Computed values

compound  space group  functional  result
triclinic Ag8CuF6  P-1  DFT (r2SCAN)  states at the Fermi level 0.14 per eV per atom
hexagonal Ho5Ir3  P6_3/mcm  DFT (r2SCAN)  reflectance (450 nm) 52 %; reflectance (550 nm) 52 %; reflectance (633 nm) 59 %; reflectance (650 nm) 59 %
monoclinic Ti2Te  C2/m  DFT (r2SCAN)  net magnetic moment 0.0 μB/atom
tetragonal MoFe2Ni  I-4m2  DFT (r2SCAN)  nearest neighbours (Fe–Ni) 2.55 Å; nearest neighbours (Mo–Fe) 2.55 Å